Compound, Case, Functional, Remark, C_Q(¹¹⁵In) [MHz], Asymmetry ηQ of the quadrupole coupling tensor
low-density amorphous structure of InGaZnO4 at 5.24 grams per cubic centimetre, "In atom (bonded to 5 O; 2.64 Å from the defect) at interstitial H (charge +1; as a hydroxyl; nearest metals Zn at 2.6 Å, In at 2.6 Å, In at 2.7 Å, Zn at 2.9 Å and Zn at 3.1 Å)", r²SCAN, "such values missed their lab check, which had only other elements; a learned potential made the glass", -144, 0.54